Computed values

crystal  symmetry  case  functional  remark  ΔEf [eV]
1T-TiSe2  -  neutral selenium monovacancy, Ti-rich chemical potentials, 27 atoms per supercell, biaxial ε∥ = -3.6% in (0001)  MACE-MPA-0 (machine-learned potential)  doubtful: it includes the strain energy of another functional's geometry  -0.02
WSiC2  P63mc  neutral Si vacancy, 32-atom cell, from the pure elements  PBEsol  doubtful: it includes the strain energy of another functional's geometry  4.22
ordered Ge0.25Si0.75O2  Cmmm, #65  neutral oxygen monovacancy (site 2 of 3), pure-element reservoirs, 24-atom supercell  LDA  doubtful: it includes the strain energy of another functional's geometry  5.84
BiSbTe3  R3m, #160  neutral bismuth monovacancy, pure-element reservoirs, 35-atom supercell  r²SCAN+D4  doubtful: it includes the strain energy of another functional's geometry  1.88
K2GeF6  P-3, #147  neutral fluorine monovacancy, pure-element reservoirs, 27-atom supercell  vdW-DF-cx  doubtful: it includes the strain energy of another functional's geometry  4.84
ordered In0.5Ga0.5S  R3m, #160  neutral gallium-on-indium antisite, pure-element reservoirs, 28-atom supercell  PET-MAD-S 1.6+D3(BJ) (machine-learned potential)  -  -0.32
ordered W0.5Mo0.5SSe  P-6m2, #187  neutral selenium-on-sulfur antisite, pure-element reservoirs, 24-atom supercell  LDA  doubtful: it includes the strain energy of another functional's geometry  0.74
ordered Sc0.8Al0.2N  C2/m, #12  neutral nitrogen monovacancy (next to 6 Sc), pure-element reservoirs, 30-atom supercell  MACE-MPA-0 (machine-learned potential)  -  3.54
NbW2MoS8  P-6m2, #187  neutral tungsten monovacancy, pure-element reservoirs, 36-atom supercell  LDA  doubtful: it includes the strain energy of another functional's geometry  6.16
ordered InP0.25As0.5Sb0.25  Cmmm, #65  neutral interstitial phosphorus, pure-element reservoirs, 32-atom supercell  r²SCAN  doubtful: it includes the strain energy of another functional's geometry  1.14
ordered W0.75Mo0.25Ge0.25Si1.75  I4mm, #107  neutral germanium-on-tungsten antisite (next to 2 Ge and 8 Si), pure-element reservoirs, 24-atom supercell  PBEsol  doubtful: it includes the strain energy of another functional's geometry  4.79
SiC  Cm, #8  neutral silicon monovacancy (site 5 of 5), silicon-rich, 30 atoms/cell  r²SCAN  -  1.28
α-LiAlO2  -  neutral oxygen monovacancy, pure-element reservoirs, 28-atom supercell  r²SCAN+D4  doubtful: it includes the strain energy of another functional's geometry  7.60
Nb2S2SeTe  P3m1  neutral S vacancy (site 1 of 2), 24-atom cell, from the pure elements  PBE+D3(BJ)  -  3.11
In2AlN3  P3m1, #156  neutral nitrogen monovacancy (next to 3 Al and 1 In), pure-element reservoirs, 24-atom supercell  PBEsol  -  3.44
HfZrGeTiO8  I-4, #82  neutral germanium monovacancy, pure-element reservoirs, 60-atom supercell  r²SCAN  -  11.36